DFT results

tribarium tungstate (Ba3WO6) (R-3); rSCAN (remark: doubtful: it includes the strain energy of another functional's geometry); formation energy: -2.84 eV atom⁻¹
rock-salt germanium selenide (Fm-3m); DFT-r2SCAN; formation energy: -0.14 eV atom⁻¹ [lab value: GeSe (Pnma): formation enthalpy -50.3 kJ/mol (298.15 K, fluorine combustion calorimetry)]
GaInO6Y2 (P-6m2); DFT-PBEsol; formation energy: -2.71 eV atom⁻¹
Fe4Lu3Sn4 (Immm); DFT-PBE; formation energy: -0.24 eV atom⁻¹